Computed values

r2SCAN+rVV10 run on amorphous Al79Ba21 oxide (remark: a learned potential made the glass) finished: density (d) = 3.641 g/cm^3, Young's modulus = 88.0 GPa, average cation coordination number = 4.90, mean bond length = 2.120 angstrom, formation energy per atom = -3.24 eV/atom
a learned potential run on amorphous Si0.56Y0.44O1.6N0.12 finished: mass per unit volume = 3.712 g/cm^3, atom density = 74.05 atoms/nm³, average cation coordination number = 5.143
r2SCAN meta-GGA run on amorphous ZnO–SnO2–Al2O3 (43.7 mol% ZnO, 41.4 mol% SnO2, 14.9 mol% Al2O3) (remark: a learned potential made the glass) finished: dielectric constant κ (static) = 13.7
r2SCAN meta-GGA run on amorphous Al0.74Si0.18B0.08O0.9N0.46 (remark: a learned potential made the glass) finished: dielectric constant κ (static) = 8.53
r2SCAN+rVV10 run on amorphous Ge30S27Se27Si16 (remark: a learned potential made the glass) finished: density (d) = 3.562 g/cm^3, Young's modulus = 26.1 GPa, average coordination number Z = 2.91, mean bond length = 2.353 angstrom, formation energy per atom = -0.296 eV/atom
r2SCAN+rVV10 run on amorphous La2O3–SiO2–HfO2–Ta2O5 (45.5 mol% La2O3, 29.9 mol% SiO2, 20.9 mol% HfO2, 3.7 mol% Ta2O5) (remark: a learned potential made the glass) finished: density (d) = 6.205 g/cm^3, Young's modulus = 89.2 GPa, average cation coordination number = 6.22, mean bond length = 2.304 angstrom, formation energy per atom = -3.60 eV/atom
r2SCAN meta-GGA run on amorphous Al2O3-Y2O3 (molar ratio 62:38) (remark: a learned potential made the glass) finished: dielectric constant κ (static) = 14.0
r2SCAN with HSE06's shift run on amorphous La94Zr6 oxide (remark: a learned potential made the glass) finished: calculated Tauc-plot optical bandgap = 4.92 eV, refractive index (633 nm) = 2.077
r2SCAN+rVV10 run on amorphous Ga2O3–GeO2–WO3–MgO (48.1 mol% Ga2O3, 23.7 mol% GeO2, 17.8 mol% WO3, 10.4 mol% MgO) (remark: a learned potential made the glass) finished: density (d) = 5.094 g/cm^3, Young's modulus = 89.5 GPa, average cation coordination number = 4.69, mean bond length = 1.881 angstrom, formation energy per atom = -2.04 eV/atom
r2SCAN meta-GGA run on amorphous Hf-Al-Sc-O-N (cation ratio Hf:Al:Sc = 72:22:6, N/(N+O) = 0.06) (remark: a learned potential made the glass) finished: dielectric constant κ (static) = 17.8
r2SCAN with HSE06's shift run on amorphous Zr63Hf25Lu12 oxynitride with 15% N (remark: a learned potential made the glass) finished: calculated Tauc-plot optical bandgap = 3.80 eV, refractive index (633 nm) = 2.264
r2SCAN with HSE06's shift run on amorphous La2O3–Sc2O3–TiO2–ZrO2 (26.6 mol% La2O3, 17.3 mol% Sc2O3, 33.1 mol% TiO2, 23 mol% ZrO2) (remark: a learned potential made the glass) finished: calculated Tauc-plot optical bandgap = 4.67 eV, refractive index (633 nm) = 2.133